SiMe3(NMe2) adsorbed on graphite(0001), molecularly adsorbed at 0.77 per nm² | r2SCAN+rVV10 | Bader charge on the adsorbate (net, positive for electron loss) 0.00 e | adsorbate-induced work function change -0.08 eV
CH4 adsorbed on Al/Co-terminated CoAl(110) precovered with 6.6 Al(CH3) per nm², 0.91 nm² cell | rev-vdW-DF2 | Bader charge on the adsorbate (net) 0.00 e | change in work function due to adsorption -0.02 eV | highest harmonic vibrational frequency of the adsorbate 3060 cm-1
ZnEt2 adsorbed on Ge(111), with one Cl on each top Ge atom, coverage 0.80 per nm², intact | r2SCAN+rVV10 (remark: at best metastable, as a reacted form is lower in r2SCAN+rVV10) | Bader charge on the adsorbate (net, positive for electron loss) 0.01 e | change in vacuum level on adsorption 0.03 eV
CC(O)CCO on Ir(100) | rev-vdW-DF2 | Bader charge on the adsorbate (net) -0.71 e | work function shift on adsorption at 1 adsorbate per 1.19 nm² 0.65 eV | highest harmonic vibrational frequency of the adsorbate 1700 cm-1
MoCl5 on a-Al2O3 with 7.2 F per nm², molecularly adsorbed at 0.90 per nm² | r2SCAN+rVV10 (remark: one small patch, and a learned potential made the glass; the surface is metastable, as it has a lower form; at best metastable, as a reacted form is lower in r2SCAN+rVV10) | Bader charge on the adsorbate (net, positive for electron loss) 0.01 e | change in vacuum level on adsorption -0.67 eV | absolute Hirshfeld spin moment of the adsorbate 0.97 μB
CO adsorbed on the clean GaP(110) surface, molecularly adsorbed at 0.80 per nm² | r2SCAN+rVV10 | Bader charge on the adsorbate (net, positive for electron loss) -0.02 e | change in vacuum level on adsorption -0.22 eV
Ni(PF3)4(ads) on (Ni,Si)-terminated NiSi(111) with preadsorbed Ni (7.8 nm⁻²), surface cell area 1.54 nm² | rev-vdW-DF2 (remark: an adsorbed state may be short-lived) | Bader charge on the adsorbate (net) -0.43 e | change in work function due to adsorption 0.34 eV | highest harmonic vibrational frequency of the adsorbate 858 cm-1
Si(CH3)2(CHCH2) on Al/Cu-terminated θ-CuAl2(101) | rev-vdW-DF2 | Bader charge on the adsorbate (net) -1.48 e | work function shift on adsorption at 1 adsorbate per 1.41 nm² -0.30 eV | highest harmonic vibrational frequency of the adsorbate 3020 cm-1